At the r²SCAN level, an O atom (neighbours Ga at 1.89 Å (which has 5 O), Ga at 1.92 Å (4 O), Zn at 1.93 Å (4 O); 3.53 Å from the defect) at interstitial H (charge -1; as H on metal; nearest metals Ga at 1.7 Å, Zn at 1.8 Å, Zn at 2.6 Å, In at 3.0 Å and Ga at 3.1 Å) in amorphous InGaZnO4 (cooled at 270 K/ps) (remark: such values missed their lab check; a learned potential made the glass; usually not the lowest form at this charge) shows a ¹⁷O C_Q of 5.46 MHz and an EFG asymmetry parameter η of 0.33.